formula  space group  system  functional  remark  result
V<sub>3</sub>P  Pm-3n  neutral P-site vacancy, 32-atom cell  LDA  doubtful: the average over energy may be far from the value at the Fermi level itself, and can even change the other way  DOS within ~0.4 eV of E<sub>F</sub> 1.022 states/eV per atom
AgCu<sub>3</sub>Ni<sub>2</sub>Sn<sub>2</sub>  R-3m  -  MACE-MPA-0 (machine-learned potential)  without LO-TO splitting  highest phonon wavenumber at q = 0 (without LO–TO splitting) 186 cm-1